Formula & Space group & Method & Result & measured \\
\hline
A15 Mo3Pt & Pm-3n & PBEsol & ΔE$_f$ -0.13 eV/atom & - \\
cubic intermetallic ScNi$_2$Al & Fm-3m, no. 225 & PBEsol, Reuss's bound at 300 K & Reuss-averaged bulk modulus at 300 K (PBEsol) 138 GPa & - \\
Th2CN & R-3m & r²SCAN & ΔE$_f$ -1.10 eV/atom & - \\
tetragonal sodium zinc antimonide & P4/nmm, no. 129 & HSE06 & computed minimum vertical gap between the valence and conduction bands 0.07 eV & - \\
Tl2HgSnTe4 & I-42m, no. 121 & r2SCAN+rVV10 & magnetic moment 0.00 μB/atom & - \\
tetragonal tantalum nickel germanide Ta$_4$NiGe & P4/mcc, no. 124 & r2SCAN, from the Fermi surface & mean intraband plasma frequency 2.48 eV & - \\
NaCl-type zirconium monoarsenide & - & PBEsol, Reuss's bound at 300 K & Reuss-averaged bulk modulus at 300 K (PBEsol) 124 GPa & - \\
hexagonal rubidium scandium oxide RbScO$_2$ & P6$_3$/mmc, no. 194 & HSE06 & computed VBM–CBM gap 5.09 eV & - \\
Zr2TlC & P63/mmc & phonons alone in PBEsol, at 300 K & electron λ$_{mfp}$(300 K) 15.9 nm & - \\
Cd3BeTe4 & P-43m & HSE06 & computed minimum vertical gap between the valence and conduction bands 2.10 eV & - \\
La3In & P63/mmc & LDA & ΔE$_f$ -0.33 eV/atom & - \\
monoclinic lithium metaplumbate & C2/c, no. 15 & HSE06 & ΔE$_f$ -1.42 eV/atom & - \\
orthorhombic sodium metasilicate & Cmc2$_1$, no. 36 & HSE06, of the electrons alone, at long wavelengths & birefringence Δn 0.017; index of refraction 1.505 & refractive index = 1.52 (orthorhombic, single listed value) \\
K4BeSb2 & R-3m & r2SCAN+rVV10 & lowest principal lattice thermal conductivity at 300 K from the phonon Boltzmann equation with r2SCAN force constants 1.11 W/(m·K); average relative linewidth ⟨Γ/ω⟩ at 300 K from the r2SCAN phonon Boltzmann equation 3.5 %; r2SCAN Boltzmann-transport lattice thermal conductivity anisotropy (highest/lowest direction) at 300 K 1.02; cutoff MFP giving half of the total lattice thermal conductivity at 300 K by the BTE with the r2SCAN meta-GGA 17.2 nm; average lattice thermal conductivity κ$_L$ at 300 K without isotope scattering (Boltzmann transport equation, r2SCAN) 1.12 W/(m·K); r2SCAN Boltzmann-transport lattice thermal conductivity κ$_l$ along the best-conducting direction at 300 K 1.13 W/(m·K) & - \\
orthorhombic rubidium lead bromide & Cmcm, no. 63 & r2SCAN+rVV10 & electron DOS mass 1.02 mₑ; lightest principal electron mass 0.33 mₑ; heaviest principal electron mass 1.33 mₑ; interband spacing to the next-higher band at the electron band edge 0.02 eV; hole density-of-states effective mass 1.20 mₑ; m$_h$* along the lightest direction 0.45 mₑ & - \\
cubic niobium ruthenium antimonide NbRuSb & F-43m, no. 216 & PET-OMAD, quasi-harmonic to first order, on a structure that the potential relaxed and DFT didn't & coefficient of linear thermal expansion parallel to c at 300 K (machine learning force field) 8.0 10⁻⁶/K & - \\